Compound & Space group & Functional & Remark & Calculated E$_{g}$ [eV] \\
\hline
Th2Te & I4/mmm & r²SCAN+rVV10 & - & 0.00 \\
monoclinic Li$_{3}$PS$_{4}$ & Cm & DD-RSH-CAM & - & 4.81 \\
monoclinic La$_{3}$B$_{6}$O$_{10}$H$_{9}$ & Pm & HSE & - & 4.97 \\
Nd₃AgSiS₇ & P6₃ & HSE & 4f levels left out & 2.59 \\
hexagonal BaHSeI & P6$_{3}$mc & HSE & - & 4.22 \\
cubic intermetallic CaLa$_{3}$ & Pm$\bar{3}$m & r²SCAN+rVV10 & - & 0.00 \\
monoclinic AlGeSe & P2/m & HSE06+D3 & - & 1.27 \\
trigonal Ga$_{6}$Ge$_{2}$SiS$_{3}$ & P3m1 & HSE & - & 0.00 \\